Simulation summary

Q: What does optB88-vdW give for PtSeTe [C2/m]?
A: The density of states within about 0.4 eV of the Fermi level is 0.337 states/eV per atom.

Q: What does HSE give for a (100)-oriented surface of Cr4Ru [I4/m] (6.4 Å thick)?
A: The work function is 4.36 eV.